DFT results

Formula; Symmetry; Theory; Density of electronic states at εF [per eV per atom]
CaMg2Ga6; Immm; DFT-r2SCAN; 0.26
CaLa2Ni6; P6/mmm; DFT-r2SCAN; 0.37
SrPt2SnBi; P2_1/m; r2SCAN+rVV10; 0.45
Ba2Mn3Bi2O2; I4/mmm; DFT-r2SCAN; 0.093